We ran MGGAC on orthorhombic TaMnIr2 in Pmmm (remark: not the ground state) and found that its theoretical band gap is 0.00 eV.
We ran r2SCAN on orthorhombic Al2NbVO8 in Pmma (under biaxial strain of +2.4% in the (001) plane, other dimensions fixed) (remark: doubtful) and found that its electron effective mass is 4.33 m_e.
We ran EAM (force field) on monoclinic Ag3Cu5 in Cm and found that its bulk modulus is 113 GPa.
We ran PBEsol on monoclinic V2Te in C2/m (lattice parameters set to Ti2Te values) (remark: doubtful: a control may not isolate what it is meant to, or may not be quite as described) and found that its mean distance to the nearest neighbour is 2.553 Å and its mean distance from the V site to its first shell of neighbours is 2.810 Å.
We ran rev-vdW-DF2 on trigonal CuGaN2Se6 in P-31c and found that its theoretical band gap is 0.00 eV.
When cubic W3Sn in Pm-3n is calculated with MACE-MPA-0 (machine-learned potential), the bulk modulus is 334 GPa.
We ran r2SCAN on tetragonal Y4Pt4GaSn in P4/m and found that its lattice constant a is 7.684 Å, its lattice constant c is 3.648 Å, its density is 10.21 g/cm³ and its mean distance to the nearest neighbour is 2.861 Å.
We ran LDA on rhombohedral RbAgF6 in R-3m (remark: doubtful: it includes the strain energy of another functional's geometry) and found that its formation energy is -1.54 eV/atom.
When monoclinic CdBr3 in C2 is calculated with M06-SX, the theoretical band gap is 3.84 eV.
When rhombohedral Ta3In2S6 in R32 is calculated with PET-MAD-S 1.6 (machine-learned potential), the volume is 21.5 Å³/atom.
When Ga3B3N4As2 in Amm2 is calculated with rev-vdW-DF2, the volume is 14.1 Å³/atom.
When tetragonal Ta2AuNiCu2In2 in P-4m2 is calculated with PBEsol, the formation energy is 0.07 eV/atom.
We ran HSE06 on orthorhombic Ga2B2N3As in Imm2 (lattice parameters set to Al2B2N3As values) and found that its theoretical band gap is 2.34 eV.
When rhombohedral RaPtCl6 in R-3m (+1.5% equibiaxial strain in (0001)) is calculated with MN12-SX, the onset of strong absorption (10 per μm) is 3.967 eV, the reflectance at 589 nm is 12.10 %, the refractive index at 589 nm is 2.067, the extinction coefficient at 589 nm is 0.000, the refractive index at 193 nm is 1.681 and the extinction coefficient at 193 nm is 1.042.
When BaSrPd2Rh4In8 in P2/m is calculated with r2SCAN, the mean distance from the Pd site to its 14 nearest neighbours is 2.954 Å.
We ran HSE06+D3(BJ) on tetragonal HfTe in P4/nmm (+3.6% equibiaxial strain in (001)) (remark: doubtful: it relaxed to a cell whose proportions differ from the given one's by over 8%) and found that its volume is 22.9 Å³/atom.
When orthorhombic In7N3P3As in Imm2 is calculated with r2SCAN, the density is 5.674 g/cm³, the mean distance to the nearest neighbour is 2.362 Å, the lattice constant a is 3.957 Å, the lattice constant b is 3.958 Å, the lattice constant c is 37.88 Å and the mean distance from the In site to its first shell of neighbours is 2.393 Å.
We ran PBEsol on rhombohedral Cu3AuSn6 in R-3m and found that its bulk modulus is 81 GPa.
When rhombohedral MoInO2 in R-3m is calculated with r2SCAN, the density is 7.747 g/cm³, the mean distance to the nearest neighbour is 2.163 Å, the lattice constant a is 2.883 Å, the lattice constant c is 21.69 Å and the mean distance from the In site to its 2 nearest neighbours is 2.312 Å.
When trigonal Ti3SbO2 in P-3m1 is calculated with MACE-MPA-0 (machine-learned potential), the lowest optical phonon at the zone centre (negative if imaginary) is 76.61 cm⁻¹.
When YGeTaO6 in P42nm (on the lattice of ScGeTaO6) is calculated with r2SCAN, the mean distance to the nearest neighbour is 1.908 Å and the mean distance from the Y site to its 6 nearest neighbours is 2.183 Å.
When monoclinic MoPtSe3Te in Cm (1.5 GPa) is calculated with rev-vdW-DF2, the volume is 21.4 Å³/atom.
We ran PET-OMat-S (machine-learned potential) on hexagonal SrAuAs in P-6m2 and found that its volume is 25.5 Å³/atom.
When monoclinic MnPdSeS3 in Cm (+1.6% [010] uniaxial strain, lateral dimensions fixed) is calculated with r²SCAN+rVV10, the mean distance to the nearest neighbour is 2.376 Å, the shortest distance from Pd to its first shell of neighbours is 2.396 Å and the longest distance from Pd to its first shell of neighbours is 2.499 Å.